At the GGA-PBE level, ZrGe2SiO8 (space group Pmmm) shows a V/N of 10.3 Å³/atom.
According to GGA-PBE, a neutral Zn-on-Te antisite (site 5 of 6) in CdHgZn4Te6 (space group P3m1) (36-atom cell, from the pure elements) (remark: doubtful) has a formation enthalpy of 2.14 eV.
According to GGA-PBEsol, the (10-10) surface of TaN (space group P63/mmc) (7.5 Å film) has a mean NN distance of 2.157 Å, a vertical distance between the film's topmost and bottommost nuclei of 6.247 Å and a separation of the closest pair of atoms of 2.106 Å.
At the GGA-PBEsol level, the (11-20) facet of C1 La1 Lu1 O1 (space group R3m) (5.3-Å-thick slab) shows a theoretical E_g^dir of 0.295 eV.